CuMnAs(001) on niobium monoxide (100)
functional: r2SCAN+rVV10
work of separation W_sep: 3.29 J m⁻²
closest atomic contact across the interface: 2.33 angstrom
contact potential difference V_CPD: 1.31 eV

potassium(111) on Y3TaO7(110)
functional: r2SCAN+rVV10
closest atomic contact across the interface: 2.67 angstrom
interface dipole potential step ΔV: -0.434 eV

monoclinic alumina(100) on strontium oxide (100)
functional: r2SCAN+rVV10
work of separation W_sep: 0.741 J m⁻²
closest atomic contact across the interface: 1.90 angstrom
interface dipole potential step ΔV: 2.23 eV

silver aluminum selenide (110) on top of yttrium oxyfluoride (0001)
functional: r2SCAN+rVV10 with HSE06 band edges
valence band discontinuity ΔEv (positive if higher in the film): 2.72 eV
conduction band discontinuity ΔEc (positive if higher in the film): -1.63 eV

digallium pentatelluride (121) on Sb2AsS2(20-1)
functional: r2SCAN+rVV10
work of separation W_sep: 0.375 J m⁻²
closest atomic contact across the interface: 2.61 angstrom
interface dipole potential step ΔV: 0.314 eV

pentaniobium trisilicide (110) on ZnO2H2(001), lattice match 2
functional: r2SCAN+rVV10
remark: this method failed a lab check: work of separation
work of separation W_sep: 2.25 J m⁻²

zirconium(10-11) on hafnium digermanide (001)
functional: r2SCAN+rVV10
work of separation W_sep: 3.81 J m⁻²
closest atomic contact across the interface: 2.65 angstrom
contact potential difference V_CPD: -0.342 eV

Ge4As2Te7(0001) on barium stannate (100)
functional: r2SCAN+rVV10
work of separation W_sep: 0.480 J m⁻²
closest atomic contact across the interface: 3.10 angstrom
interface dipole potential step ΔV: -0.796 eV

fluorite-structured ceria(110) with a tin(100) overlayer
functional: r2SCAN+rVV10
remark: this method failed a lab check: a work of adhesion's change between two substrates
work of separation W_sep: 1.15 J m⁻²
metal–substrate work of adhesion Wa (not exceeding 2σ_metal): 1.15 J m⁻²

Cmcm FeAl6(001) on Fm-3m Cu(111), fit 4
functional: r2SCAN+rVV10
work of separation W_sep: 3.00 J m⁻²
closest atomic contact across the interface: 2.31 angstrom
contact potential difference V_CPD: -0.352 eV

molybdenum disulfide/tungsten ditelluride van der Waals heterostructure
functional: r2SCAN+rVV10 with HSE06 band edges
remark: this method failed a lab check: barrier for holes
valence band discontinuity ΔEv (positive if higher in the bottom layer): 1.45 eV

aluminum arsenide (110) on CaCd2P2(10-11)
functional: r2SCAN+rVV10
work of separation W_sep: 0.514 J m⁻²
closest atomic contact across the interface: 2.46 angstrom
interface dipole potential step ΔV: 0.913 eV

InGaN2(110) [wurtzite (10-10)] on top of AlInN2(110) [wurtzite (10-10)], lattice match 2
functional: r2SCAN+rVV10 with HSE06 band edges
valence band discontinuity ΔEv (positive if higher in the film): 0.366 eV
conduction band discontinuity ΔEc (positive if higher in the film): -0.555 eV

V2GaC(0001) on copper zinc silicon sulfide (110)
functional: r2SCAN+rVV10
closest atomic contact across the interface: 2.28 angstrom
interface dipole potential step ΔV: 0.376 eV

cubic germanium telluride (111) on top of gallium arsenide (111)A, lattice match 4
functional: r2SCAN+rVV10 with HSE06 band edges
valence band discontinuity ΔEv (positive if higher in the film): 0.634 eV
conduction band discontinuity ΔEc (positive if higher in the film): -0.391 eV

nickel titanate (0001) contacted by HoHg(111)
functional: r2SCAN+rVV10 with HSE06 band edges
remark: this method failed a lab check: a barrier's change between two metals on one substrate; 4f levels left out
Schottky barrier to the conduction band: 0.880 eV
Schottky barrier to the valence band: 3.29 eV

AuZn(110) on Ba2ZnN2(001)
functional: r2SCAN+rVV10
closest atomic contact across the interface: 3.36 angstrom
interface dipole potential step ΔV: 3.13 eV

NaMgAs(001) on hafnium oxide (001) (Pbca)
functional: r2SCAN+rVV10
work of separation W_sep: 0.634 J m⁻²
closest atomic contact across the interface: 2.18 angstrom
interface dipole potential step ΔV: -1.09 eV

ferric oxide (10-11) contacted by Ir3Si(101)
functional: r2SCAN+rVV10 with HSE06 band edges
remark: this method failed a lab check: a barrier's change between two metals on one substrate
Schottky barrier to the conduction band: 1.23 eV
Schottky barrier to the valence band: 2.21 eV

Ca4As2O(101) on top of magnesium antimonide (01-11), lattice match 2
functional: r2SCAN+rVV10 with HSE06 band edges
valence band discontinuity ΔEv (positive if higher in the film): 0.529 eV
conduction band discontinuity ΔEc (positive if higher in the film): 1.87 eV

Ag2BaSnS4(001) contacted by FeNi3(100)
functional: r2SCAN+rVV10 with HSE06 band edges
remark: this method failed a lab check: a barrier's change between two metals on one substrate
Schottky barrier to the conduction band: 1.00 eV
Schottky barrier to the valence band: 0.317 eV

Mo2GaC(10-10) on molybdenum(110)
functional: r2SCAN+rVV10
work of separation W_sep: 3.77 J m⁻²
closest atomic contact across the interface: 2.27 angstrom
contact potential difference V_CPD: -0.409 eV

Fm-3m PtIn2(111) on P4/mmm FePt(101)
functional: r2SCAN+rVV10
work of separation W_sep: 2.37 J m⁻²
closest atomic contact across the interface: 2.71 angstrom
contact potential difference V_CPD: -0.643 eV

Pnnm Ti2Se(100) on Fm-3m Cu(111), fit 4
functional: r2SCAN+rVV10
work of separation W_sep: 2.63 J m⁻²
closest atomic contact across the interface: 2.30 angstrom
contact potential difference V_CPD: -1.05 eV

Im-3m Cr(110) on F-43m GaAs(110)
functional: r2SCAN+rVV10 with HSE06 band edges
remark: this method failed a lab check: a barrier's change between two metals on one substrate
Schottky barrier to the conduction band: 0.339 eV
Schottky barrier to the valence band: 0.967 eV
observed: Cr on GaAs: Schottky barrier for electrons = 0.77 eV (single crystal, (100) face, n-type, I-V), Schottky barrier for holes = 0.56 eV (thick diode, I-V)

Mo3Ge(100) on monoclinic bismuth vanadate (010)
functional: r2SCAN+rVV10
closest atomic contact across the interface: 2.07 angstrom
interface dipole potential step ΔV: -1.15 eV

β-YF3-structured yttrium fluoride (111) with a nickel monoaluminide (110) overlayer
functional: r2SCAN+rVV10 with HSE06 band edges
Schottky barrier to the conduction band: 3.53 eV

Zn0.3125Hg0.6875S/Mg0.9375Hg0.0625S heterojunction (substrate: GaAs(110))
functional: HSE06 with spin–orbit coupling
conduction band discontinuity ΔEc (positive if higher in the second layer): 1.50 eV
valence band discontinuity ΔEv (positive if higher in the first layer): 1.23 eV
theoretical Eg(first layer): 1.06 eV
theoretical Eg(second layer): 3.79 eV

Sc6SeO12 (space group R-3)
functional: DFT (r2SCAN)
total magnetic moment per atom: 0.0 Bohr magnetons per atom

Cu2SnTe3(010) on Ti2Se(100)
functional: r2SCAN+rVV10
work of separation W_sep: 2.17 J m⁻²
closest atomic contact across the interface: 2.50 angstrom
contact potential difference V_CPD: 0.508 eV

HfSeS on HfSe2
functional: HSE06 with r2SCAN's spin-orbit shift
theoretical Eg(bottom layer): 1.13 eV
theoretical Eg(top layer): 1.41 eV

niobium carbide (100) on aluminum arsenide (110)
functional: r2SCAN+rVV10
remark: this method failed a lab check: work of separation
work of separation W_sep: 0.841 J m⁻²